Simulation summary

According to PET-MAD-S 1.6+D3(BJ) (machine-learned potential), CaThI2Br4 (#5) has a heat of formation of -2.1 eV/atom.

According to revTPSS, molybdenum titanium telluride (Mo2TiTe6) (#12) (remark: doubtful) has a mean density of states in a window of roughly ±0.2 eV centred on E_F of 0.408 states/eV per atom.